DFT results

Compound & Symmetry & System & Functional & Remark & Cell volume per atom [Å^3/atom] \\
\hline
CrPt4Ni3 & I4/mmm & uniaxial strain ε = -3.6% along [001] & r2SCAN meta-GGA & doubtful & 13.3 \\